{"formula": "ordered Zr₀.₇₅Ti₀.₂₅O₂", "sg": "I4̄2m, tetragonal", "case": "neutral H at an interstitial site (Hᵢ), 24-atom cell, chemical potentials of the pure elements", "xc": "SevenNet-l3i5 (machine-learned potential)", "E_f [eV]": 1.43}
{"formula": "Mg5ZnO6", "sg": "Cmmm", "case": "neutral Mg vacancy (site 2 of 3), 24-atom cell, from the pure elements", "xc": "r²SCAN", "E_f [eV]": 8.77}
{"formula": "ordered Al₁.₅Ga₀.₅O₃", "sg": "R3, rhombohedral", "case": "neutral vacant Al site (Va(Al)) (site 3 of 3), 40-atom cell, chemical potentials of the pure elements", "xc": "PBE+D3", "remark": "doubtful: it includes the strain energy of another functional's geometry", "E_f [eV]": 12.25}
{"formula": "GaB₅As₆", "sg": "Cm, monoclinic", "case": "neutral vacant B site (Va(B)) (site 3 of 5), 36-atom cell, chemical potentials of the pure elements", "xc": "MACE-MPA-0 (machine-learned potential)", "E_f [eV]": 0.45}
{"formula": "CuAu-ordered In₀.₅Ga₀.₅P", "case": "neutral vacant Ga site (Va(Ga)), 32-atom cell, chemical potentials of the pure elements", "xc": "GGA-PBE", "E_f [eV]": 4.32}
{"formula": "Pb₂La₃Ca₃", "sg": "R3̄m, rhombohedral", "case": "neutral Ca-on-La antisite defect (Ca(La)), 32-atom cell, chemical potentials of the pure elements", "xc": "GGA-PBEsol", "E_f [eV]": 0.18}
{"formula": "TlKI₂", "sg": "P4/mmm, tetragonal", "case": "neutral Cu at an interstitial site (Cuᵢ), 32-atom cell, chemical potentials of the pure elements", "xc": "GGA-PBE", "E_f [eV]": 2.08}
{"formula": "PtNbSSe₃", "sg": "P3m1, trigonal", "case": "neutral Se-on-S antisite defect (Se(S)), 24-atom cell, chemical potentials of the pure elements", "xc": "rev-vdW-DF2", "remark": "doubtful: it includes the strain energy of another functional's geometry", "E_f [eV]": 0.53}